DFT results

Task: estimate the PBEsol result for Pt<sub>2</sub>Ni<sub>2</sub>SiGe<sub>3</sub> [I4mm].
Answer: energy of mixing from PtNiSi2 and PtNiGe2 in the P4mm structure 9.563 meV/atom